Relaxed structures from a DFT study of a Ga vacancy near the interface of Al2SiO5 on GaN(0001)

They can include metastable forms and reference structures, such as a clean host or a free molecule. Learned potentials proposed many of the starting structures, and made any amorphous part.

A periodic cell (Al60Ga149H8N150O152Si30, charge +3), relaxed in HSE06:
549
Lattice="11.037 11.47 0 -11.92 11.47 0 0.5053 -0.5656 23.5528" pbc="T T T"
N -4.229 8.562 0.038
N 7.238 8.607 0.049
N 4.123 9.324 0.012
N -8.328 12.375 0.041
N 3.141 12.399 0.05
N -3.838 17.002 0.044
N 0.464 1.645 0.072
N 2.686 3.935 0.096
N -3.399 5.53 0.085
N -1.184 7.825 0.068
N -10.469 10.128 0.051
N 0.991 10.129 0.066
N 9.375 10.848 0.118
N -2.088 10.854 0.079
N 0.028 13.131 0.068
N 2.257 15.434 0.1
N -1.642 19.32 0.094
Ga -7.831 7.533 0.521
Ga 3.573 7.567 0.535
Ga -5.6 9.813 0.545
Ga -3.445 12.184 0.485
Ga 8.019 12.188 0.5
Ga -6.522 12.919 0.478
Ga 4.941 12.959 0.507
Ga -4.349 15.18 0.527
Ga 7.134 15.186 0.548
Ga -0.793 2.991 0.645
Ga 1.42 5.281 0.636
Ga -1.607 5.989 0.619
N 4.943 6.274 0.561
Ga -4.78 6.799 0.63
Ga 5.866 9.829 0.607
Ga -8.646 10.539 0.591
Ga 2.797 10.582 0.626
Ga -1.234 14.469 0.649
Ga -7.44 15.896 0.589
Ga 4.07 15.976 0.584
Ga 0.986 16.77 0.642
Ga -2.038 17.467 0.63
Ga -5.153 18.297 0.603
Ga 0.576 8.327 0.676
Ga -2.541 9.065 0.713
Ga -11.809 11.359 0.725
Ga -0.338 11.383 0.723
Ga -9.68 13.627 0.696
Ga 1.794 13.671 0.698
Ga 0.15 19.797 0.671
Ga -2.994 20.535 0.774
N -3.875 3.727 2.519
N -7.858 7.557 2.526
N -5.623 9.858 2.516
N -3.442 12.145 2.471
N 8.027 12.146 2.493
N -6.517 12.879 2.473
N 4.958 12.903 2.493
N -4.323 15.189 2.497
N -0.791 2.969 2.596
N 1.429 5.284 2.598
N -1.652 6.027 2.576
Ga 4.947 6.272 2.555
N -4.752 6.793 2.586
N 3.567 7.609 2.625
N 0.552 8.329 2.61
N -2.532 9.088 2.632
N 5.857 9.848 2.601
N -8.721 10.601 2.558
N 2.748 10.634 2.583
N -0.347 11.377 2.642
N -9.641 13.635 2.627
N 1.848 13.668 2.623
N -1.229 14.445 2.595
N -7.433 15.883 2.632
N 4.075 15.961 2.556
N 0.994 16.765 2.589
N -2.086 17.5 2.572
N -5.134 18.256 2.622
N 0.111 19.798 2.605
N -0.804 22.823 2.649
N -3.025 20.539 2.717
Ga -5.191 11.628 3.149
Ga -6.063 14.654 3.139
Ga 0.511 1.676 3.241
Ga 2.726 3.965 3.193
Ga -0.343 4.754 3.213
Ga -3.435 5.512 3.182
Ga -6.532 6.284 3.166
Ga 1.86 7.053 3.241
Ga -1.219 7.806 3.227
Ga -4.321 8.576 3.197
Ga -7.39 9.328 3.168
Ga 4.065 9.365 3.188
Ga -10.474 10.103 3.24
Ga 0.991 10.118 3.24
Ga -2.129 10.886 3.217
Ga 9.334 10.877 3.24
Ga 6.278 11.655 3.174
Ga -8.27 12.373 3.185
Ga 3.199 12.415 3.201
Ga -3.007 13.925 3.167
Ga 8.467 13.929 3.175
Ga 5.397 14.697 3.161
Ga 2.315 15.472 3.195
Ga -0.77 16.232 3.217
Ga 1.449 18.531 3.229
Ga -1.65 19.264 3.244
Ga 7.117 8.511 3.283
Ga 0.085 13.172 3.25
Ga -3.854 16.956 3.258
N -2.551 2.455 5.136
N -3.425 5.516 5.142
N -6.526 6.292 5.129
N -7.402 9.348 5.137
N -5.184 11.617 5.119
N 6.287 11.663 5.144
N -2.982 13.883 5.127
N -6.05 14.647 5.115
N 5.405 14.707 5.122
N -3.78 16.897 5.132
N 0.516 1.675 5.194
N 2.722 3.978 5.165
N -0.327 4.754 5.164
N 1.864 7.052 5.197
N -1.219 7.815 5.177
N -4.317 8.579 5.152
N 4.057 9.417 5.166
N -10.494 10.117 5.191
N 0.984 10.119 5.194
N 9.328 10.849 5.194
N -2.107 10.866 5.167
N -8.285 12.393 5.156
N 3.194 12.431 5.163
N 0.106 13.16 5.199
N 2.322 15.465 5.154
N -0.731 16.218 5.163
N 1.436 18.538 5.178
N -1.656 19.288 5.196
N 7.046 8.452 5.404
Ga -4.272 15.216 5.727
Ga -2.113 17.471 5.735
Ga 2.275 2.146 5.811
Ga -0.796 2.973 5.79
Ga -3.874 3.737 5.77
Ga 1.414 5.262 5.82
Ga -1.667 6.026 5.779
Ga -4.767 6.793 5.767
Ga -7.827 7.567 5.793
Ga 0.496 8.364 5.838
Ga -2.564 9.09 5.796
Ga -5.644 9.84 5.785
Ga -8.721 10.6 5.817
Ga 2.704 10.706 5.839
Ga -0.361 11.389 5.83
Ga 11.121 11.357 5.833
Ga -3.426 12.134 5.782
Ga 8.052 12.167 5.814
Ga -6.503 12.845 5.772
Ga 4.948 12.961 5.789
Ga 1.864 13.708 5.813
Ga -1.231 14.448 5.767
Ga -7.462 15.612 5.833
Ga 4.08 15.989 5.77
Ga 1.012 16.745 5.785
Ga 0.123 19.802 5.827
Ga 3.409 7.834 5.895
Ga 8.968 9.064 5.866
Ga 5.757 9.982 5.86
N 6.369 7.415 6.031
N 6.507 7.233 7.275
N -0.775 2.985 7.738
N -3.872 3.741 7.723
N 4.525 4.531 7.678
N -1.644 6.043 7.72
N -4.77 6.805 7.72
N -7.825 7.575 7.739
N 3.605 7.611 7.745
N -2.552 9.094 7.75
N -5.651 9.871 7.74
N -3.426 12.144 7.736
N -6.532 12.939 7.718
N 4.932 12.966 7.732
N -1.223 14.455 7.73
N -4.316 15.183 7.703
N 4.069 15.997 7.723
N 1.02 16.758 7.737
N -2.043 17.533 7.705
N 0.106 -0.077 7.795
N 2.318 2.217 7.773
N 1.437 5.286 7.751
N 0.556 8.373 7.782
N 8.987 9.137 7.79
N 5.8 9.958 7.776
N -8.723 10.623 7.782
N 2.733 10.642 7.795
N -0.358 11.382 7.795
N 8.064 12.176 7.759
N 1.862 13.69 7.782
N 0.139 19.838 7.782
Ga -3.429 5.542 8.311
Ga 4.89 6.31 8.307
Ga -5.2 11.656 8.35
Ga -0.71 16.22 8.35
Ga -3.637 16.808 8.325
Ga 0.529 1.711 8.399
Ga -2.536 2.498 8.388
Ga 2.729 4.011 8.401
Ga -0.34 4.764 8.367
Ga -6.53 6.294 8.401
Ga 1.832 7.066 8.416
Ga -1.221 7.827 8.373
Ga -4.327 8.584 8.371
Ga 7.21 8.765 8.355
Ga -7.401 9.332 8.432
Ga -2.13 10.861 8.427
Ga 6.278 11.753 8.378
Ga -8.273 12.392 8.409
Ga 3.195 12.426 8.427
Ga 0.086 13.173 8.392
Ga -2.957 13.897 8.371
Ga -6.073 14.702 8.37
Ga 5.384 14.75 8.373
Ga 2.327 15.487 8.396
Ga 1.465 18.539 8.389
Ga -1.609 19.31 8.39
Ga 4.055 9.395 8.469
Ga -10.476 10.147 8.473
Ga 0.974 10.156 8.492
Ga 9.383 10.922 8.453
N -3.403 5.555 10.233
N 4.956 6.282 10.247
N 7.135 8.581 10.245
N -3.85 17.034 10.177
N -2.526 2.504 10.343
N 2.745 4.024 10.344
N -0.311 4.763 10.306
N 1.887 7.066 10.324
N -1.17 7.818 10.304
N -4.336 8.581 10.313
N -5.208 11.706 10.268
N 6.272 11.722 10.287
N -2.971 13.972 10.325
N -6.107 14.75 10.292
N 5.374 14.75 10.316
N -0.751 16.233 10.294
N 1.456 18.535 10.317
N -1.607 19.3 10.317
N 0.508 1.707 10.355
N -6.539 6.269 10.357
N -7.404 9.309 10.384
N 4.064 9.318 10.39
N -2.17 10.868 10.398
N 9.31 10.874 10.419
N -8.278 12.401 10.37
N 3.199 12.399 10.389
N 0.062 13.17 10.353
N 2.3 15.485 10.361
N -10.499 10.184 10.482
N 0.975 10.179 10.498
Ga 6.718 6.8 10.844
Ga -4.326 15.261 10.848
Ga 2.292 2.214 10.882
Ga -3.881 3.807 10.866
Ga -1.652 6.046 10.858
Ga -4.76 6.785 10.889
Ga -5.634 9.894 10.924
Ga 5.84 9.909 10.89
Ga -6.515 12.939 10.937
Ga 1.842 13.69 10.895
Ga -2.066 17.527 10.851
Ga -0.777 3.018 10.986
Ga 4.503 4.527 11.012
Ga 1.423 5.308 10.967
Ga 0.57 8.336 10.967
Ga -2.569 9.03 11.008
Ga 8.91 9.035 10.997
Ga -3.48 12.188 10.966
Ga 8.002 12.206 10.988
Ga 4.959 12.963 10.958
Ga -1.214 14.483 10.976
Ga 0.998 16.783 10.959
Ga 0.158 19.807 10.952
Ga 0.016 -0.049 11.058
Ga -7.838 7.529 11.113
Ga 3.634 7.535 11.078
Ga -8.663 10.603 11.104
Ga 2.803 10.617 11.138
Ga -0.442 11.42 11.054
Ga 4.057 15.992 11.052
H -2.413 8.694 12.492
H -3.015 20.102 12.471
O 6.036 10.32 12.596
O -5.478 10.395 12.627
O -5.086 17.888 12.617
O 2.236 2.104 12.736
O -3.908 3.834 12.709
O -1.69 5.68 12.695
O -4.633 6.404 12.669
O -4.362 15.314 12.682
O -2.14 17.132 12.668
O 1.164 5.469 12.848
O 3.559 7.049 12.833
O 0.956 8.186 12.774
O -3.568 12.569 12.823
O 7.906 12.565 12.848
O -6.46 13.31 12.783
O 5.015 13.298 12.812
O 1.787 13.559 12.75
O 0.726 16.941 12.846
O 0.531 19.668 12.753
O -0.395 0.393 12.895
O -0.368 3.171 12.879
O 4.165 4.181 12.862
O -8.196 10.486 12.871
O 3.303 10.461 12.893
O -0.846 11.851 12.897
O -0.814 14.631 12.87
O 3.71 15.632 12.911
O 3.112 18.54 12.882
Al -4.802 13.742 13.408
Al 6.671 13.743 13.434
Al 0.616 1.79 13.508
Al -0.354 4.842 13.498
Al -3.286 5.438 13.508
Al 0.168 13.246 13.518
Al -0.788 16.303 13.475
Al -3.734 16.914 13.487
Al -8.052 13.716 13.582
Al 3.419 13.719 13.609
Al 2.133 6.684 13.756
Al 1.704 18.126 13.791
Al -2.426 11.657 13.891
Al 9.067 11.661 13.896
O -3.344 10.09 14.009
O 8.139 10.104 14.023
Si -5.028 10.079 14.107
Si 6.455 10.081 14.094
Al 6.352 7.057 14.238
Si 0.542 8.829 14.208
Si 0.106 20.298 14.179
Al -5.131 7.041 14.267
Si 4.269 4.783 14.393
O -10.156 10.218 14.438
O 1.326 10.214 14.438
Si -8.626 10.821 14.367
Si 2.861 10.812 14.389
Si 3.829 16.24 14.441
O -1.437 20.371 14.427
O -0.993 8.88 14.513
O -3.359 7.036 14.611
O -5.554 8.644 14.586
O 5.942 8.652 14.614
O -8.459 12.389 14.645
O -3.795 18.514 14.556
O 3.008 12.38 14.658
O 5.554 5.614 14.782
Al 8.836 8.636 14.838
O -3.167 15.956 14.843
O 5.112 17.073 14.83
O -2.692 4.482 14.861
Al -2.66 8.634 14.871
O 2.937 5.52 15.04
O 1.159 7.548 15.084
O 6.017 11.194 15.138
O -4.798 13.831 15.079
O 6.698 13.878 15.105
O -7.836 14.744 15.087
O 3.653 14.73 15.132
O 2.498 16.979 15.085
O 0.696 19.013 15.074
O 0.785 1.708 15.175
O -5.424 11.154 15.215
O 0.322 13.163 15.186
O -0.729 16.711 15.241
O -0.276 5.256 15.27
O -2.225 12.217 15.471
O 9.303 12.21 15.478
O -7.944 10.295 15.817
O 3.547 10.284 15.836
Si -1.705 4.76 16.031
Si -2.157 16.214 15.999
Al 0.093 6.767 16.439
O -2.962 9.21 16.434
O 8.639 9.197 16.424
Al -0.343 18.21 16.431
Al 1.033 0.804 16.559
Al -6.362 11.132 16.646
Al 5.168 11.104 16.637
Al 0.618 12.288 16.581
Si -5.244 13.886 16.57
Si 6.233 13.906 16.592
Al 3.178 13.849 16.725
Al -8.339 13.866 16.683
O -6.635 12.999 16.829
O 4.871 12.983 16.829
O -1.826 14.832 16.814
O -1.374 3.372 16.856
O 1.754 3.503 16.908
Al 2.744 5.042 16.881
O -10.738 10.56 16.877
O 0.77 10.572 16.883
O 1.317 14.964 16.918
O -2.219 17.575 16.92
O -1.783 6.115 16.954
Al -2.451 12.796 17.029
Al 9.048 12.825 17.017
Al 2.325 16.485 16.957
O -5.328 15.356 17.168
O -9.253 12.439 17.271
O 2.245 12.441 17.302
O 6.135 15.346 17.252
O 1.467 6.179 17.407
O -0.314 8.157 17.415
Al -8.868 10.621 17.354
Al 2.659 10.639 17.393
O 1.019 17.64 17.411
O -0.779 19.6 17.401
O 3.9 6.668 17.527
O 6.764 6.818 17.542
O 7.343 13.085 17.547
O -4.16 13.1 17.572
Al 0.235 3.233 17.682
O 3.967 3.901 17.678
O 6.549 10.166 17.73
Al -0.222 14.71 17.65
O 3.435 17.997 17.668
O -4.781 6.755 17.788
Si 8.146 9.703 17.82
O 3.533 15.304 17.759
O -0.178 1.384 17.875
Si -3.336 9.685 17.877
O -4.942 10.144 17.906
O -0.622 12.861 17.872
Si 0.398 9.43 17.988
Si -0.06 20.867 17.973
Al -3.047 6.715 18.237
O 2.031 9.055 18.202
O -7.308 10.763 18.182
O 4.22 10.807 18.203
O -2.529 11.167 18.208
O 8.934 11.181 18.229
Al -3.465 18.228 18.161
O 1.574 20.497 18.162
Si 5.352 6.981 18.264
Al 2.447 7.326 18.4
Al 1.98 18.767 18.444
Si -6.195 6.793 18.525
Al -6.406 15.546 18.492
Al 5.073 15.478 18.617
O -3.008 8.414 18.838
O 8.411 8.445 18.823
O -0.146 4.082 19.149
O 5.039 8.309 19.125
Al -6.171 9.865 19.14
O -0.591 15.641 19.066
Al 5.461 10.064 19.193
O -0.219 10.214 19.221
O -0.672 21.648 19.21
O -2.631 5.291 19.267
O 5.403 5.661 19.322
O -6.641 8.181 19.27
Al -1.176 11.629 19.256
Al 10.317 11.605 19.252
O -3.097 16.82 19.263
Al 7.102 13.176 19.402
Al -4.353 13.369 19.448
O -2.7 14.069 19.408
O -2.312 2.533 19.488
O -5.776 14.392 19.65
Si -2.113 15.615 19.621
O 4.888 16.98 19.57
Si -1.696 4.077 19.66
O 5.75 14.242 19.666
O 2.212 6.912 20.013
O 6.646 11.522 19.972
O 1.645 18.443 20.06
O -4.481 11.794 20.228
O -0.788 0.89 20.902
O -6.013 10.013 20.936
O -1.226 12.402 20.897
Al 5.597 6.012 21.045
O 5.35 9.994 21.075
O -1.727 15.331 21.248
O 1.415 2.558 21.329
O -1.322 3.819 21.29
O 2.379 4.699 21.331
O -2.048 7.212 21.312
O -5.118 7.46 21.321
O 6.355 7.533 21.34
O -10.173 11.097 21.314
O 1.307 11.092 21.335
O 0.987 14.043 21.331
O 1.897 16.197 21.326
O -2.508 18.777 21.327
O 2.919 9.015 21.408
O -8.503 9.099 21.363
O -3.377 9.758 21.369
O 8.048 9.863 21.369
O 7.222 13.408 21.361
O -7.343 13.909 21.434
O -4.208 13.914 21.351
O 4.169 14.067 21.44
Al -2.036 2.14 21.522
Al -5.824 5.847 21.518
O 0.414 6.046 21.483
Si 2.395 6.333 21.498
Al -6.842 8.435 21.525
O 0.246 8.634 21.461
Si -4.613 10.765 21.457
Si 6.748 10.789 21.486
Al -2.461 13.676 21.517
Si 5.8 14.381 21.522
Si -5.778 14.46 21.546
O 6.251 15.924 21.51
O -0.104 17.519 21.516
Si 1.967 17.827 21.507
O 3.607 18.155 21.533
O -0.18 20.117 21.477
Al 0.491 4.21 21.586
O 4.074 6.682 21.611
Al 0.052 15.713 21.613
Al -3.521 8.055 21.687
Al 7.952 8.149 21.695
Al 4.589 8.477 21.653
O -5.716 16.061 21.684
Al 0.825 0.979 21.765
Al 3.062 3.155 21.798
Si -9.93 9.597 21.825
Si 1.515 9.59 21.845
Al 0.39 12.466 21.76
Al 2.616 14.674 21.806
Si -0.569 7.295 21.87
Si -1.024 18.797 21.89
H -2.933 4.98 22.619
H -1.586 10.208 22.615
H -7.876 11.831 22.576
H 3.592 11.837 22.584
H -3.317 16.462 22.578
H 9.88 10.184 22.655
N -4.712 11.096 23.235
N 6.727 11.105 23.275
N -2.007 1.919 23.428
N 2.307 6.514 23.394
N -2.447 13.395 23.414
N -5.623 14.131 23.437
N 5.878 14.145 23.431
N 1.879 17.996 23.388
N 0.219 4.163 23.523
N -5.999 5.702 23.536
N -6.822 8.742 23.479
N -0.222 15.639 23.535
